Calculated properties

Within HSE, CsAuMgTe2 (Cmme) (+1.5% biaxial strain in the (010) plane) is found to have a cell volume per atom of 37.7 Å^3/atom.

Within SCAN+rVV10, LiBiSSe (R3m) is found to have a cell volume per atom of 22.4 Å^3/atom.

Within HSE, CsRb2Ir3S6 (Cm) (+1% biaxial strain in the (001) plane) is found to have a cell volume per atom of 21.8 Å^3/atom.

Li2PbGeSe3S (Cm) was studied in HSE, where its mass density equals 4.949 g cm⁻³, its mean nearest-neighbour (NN) spacing equals 2.411 Å, its unit-cell edge length a equals 8.265 Å, its unit-cell parameter b equals 9.583 Å, its c-axis length equals 6.303 Å and its angle β between the conventional lattice vectors a and c equals 130.9 degrees.